Cs2KInH4 (Cm) was studied in WC, where its reciprocal of the direction-averaged inverse hole effective mass equals 0.398 m0. Mn2In (Cmcm) was studied in DFT-PBEsol (remark: not the ground state), where its magnetic moment equals 1.95 μ_B/atom.